Computed values

Formula  Space group  System  Functional  Remark  Result
RuRh2Co2  P3m1  -  r2SCAN  -  electronic DOS in a window of about ±0.4 eV centered on the Fermi energy 1.105 states/eV per atom; degree of spin polarisation around EF -13.22 %; largest on-site spin moment 1.980 μB
(100)-oriented AlGaAsSb surface  Pmm2, No. 25  6.3 Å thin film  HISS  doubtful: it includes the strain energy of another functional's geometry  surface formation energy 0.78 J/m²
(100)-oriented CoZrBC surface  P4/nmm, No. 129  10.1 Å thin film  PBEsol  -  work function 4.43 eV
ZnGePAs  I212121  -  HSE06  -  calculated energy band gap 1.68 eV
Zr3Fe  P4/mmm  -  PBEsol  -  bulk modulus 113 GPa
PtHfS₄  P3̄m1, No. 164  -  r2SCAN+D3(BJ)  -  unit-cell edge length a 3.576 Å; c 11.10 Å
(100)-oriented Sc₄YN₅ surface  I4/m, No. 87  14.4 Å thin film  HSE06  -  conduction band minimum below the vacuum level 2.73 eV
(001)-oriented rock-salt YS surface  -  16.4 Å thin film  HSE06  -  work function 2.18 eV
HgMgSe₂  Cm, No. 8  -  HSE06  -  mean atomic volume 27.8 Å³ per atom
bixbyite In₂O₃  Ia3̄, No. 206  point defect Gd_{In} (site 2 of 2), site fraction 1/16  SevenNet-0 (machine-learned potential)  -  energy of substitution -4.49 eV
AlCuV  I4mm, No. 107  neutral point defect Hᵢ, 27-atom supercell  r2SCAN  -  largest atomic shift in the host crystal 0.114 Å
Al₅Ag₄Ni  Pm, No. 6  neutral point defect Ni_{Al} (site 1 of 5), 40-atom host supercell, chemical potentials taken from the elemental phases  MACE-MPA-0 (machine-learned potential)  -  formation enthalpy -0.23 eV
AlGa₂P₂As  P1, No. 1  neutral point defect Va_{P} (site 4 of 4), 24-atom host supercell, chemical potentials taken from the elemental phases  HSE06  doubtful: it includes the strain energy of another functional's geometry  formation enthalpy 3.65 eV
(101)-oriented AgLaF₄ surface  P4/mmm, No. 123  9.9 Å thin film  HSE06  -  calculated energy band gap 4.78 eV
ScZrPtPd  -  (110) film, about 9 Å thick, with Ni for the outermost Pd  LDA  -  work function 3.25 eV
(010)-oriented ScO₂ surface  C2/m, No. 12  6.7 Å thin film  HSE06  -  mean nearest-neighbor separation 1.820 Å; slab thickness between the outermost nuclei 5.195 Å; min. internuclear distance 1.418 Å
(110)-oriented ZnCuScMg surface  F4̄3m, No. 216  6.8 Å thin film  r2SCAN  -  work function 3.87 eV
Pt₂TiHfSe₈  C2, No. 5  -  PBEsol  doubtful: the gap is so narrow that the bands may be inverted  CBM effective mass 0.40 m0
ZnCo₂Sc₂  Immm, No. 71  -  HSE06  -  calculated energy band gap 0.00 eV
Cu2CdGeS3Te  Cm  Mn substituting for Cu, 1 in 8  r2SCAN  -  energy of substitution -0.15 eV
(010)-oriented Ir₂LaSrGe₄ surface  Amm2, No. 38  8.8 Å thin film  PBEsol  -  electronic DOS in a window of about ±0.2 eV centered on the Fermi energy 0.666 states/eV per atom
In₂Ba₃As₄  C2/m, No. 12  -  HSE06  -  ΔEf -0.98 eV atom⁻¹
Nb3SBr7  P3m1  sheet, 2 layers  rVV10  doubtful  ionization energy 6.02 eV
Ti₆C₅F  C2/m, No. 12  point defect N_{C} (site 2 of 3), site fraction 1/20  HSE06  -  electronic DOS in a window of about ±0.4 eV centered on the Fermi energy 0.251 states/eV per atom